Simulation summary

Bi4O4TeSe (Cmmm) by r²SCAN → volume 19.6 Å³/atom
RbKAu2 (Fm-3m) by PBEsol → lattice parameter a 7.906 angstrom, density 6.969 g/cm3, mean nearest-neighbour distance 3.423 angstrom, distance from potassium to the closest atom in its first coordination shell 3.423 angstrom, largest K–ligand distance in the first coordination shell 3.423 angstrom
Hf2ZrSe6 (P-3m1), +0.8% biaxial strain parallel to (0001) by PBE+D3(BJ) → volume 24.6 Å³/atom
BaTiO3 (C2221), +2.4% biaxial strain in the (001) plane, other dimensions held by PBEsol → CBM effective mass 0.78 m_0; vs experimental value: unstrained BaTiO3 (phase not stated): electron mass = 10 m_e (smallest effective mass, slightly oxygen-deficient)